With DD-PBE0 on HSE06 geometries, we obtain for Mo at an interstitial site in monoclinic hafnia [P21/c] (charge -3, spin 1/2, about C1 symmetry, nucleus: Hf with 7 O at 2.10 to 2.28 Å and 1 Mo at 2.55 Å, 2.55 Å from the atom with the most spin) (remark: hardly checked against measurements for such a metal; this charge is never the stable one; the orbital term is left out, and may be large; the isotropic part lacks core polarization) an isotropic component of the ¹⁷⁷Hf hyperfine tensor of 40.4 MHz and a dipolar ¹⁷⁷Hf hyperfine coupling constant T (A∥ = a_iso + 2T) of 6.35 MHz.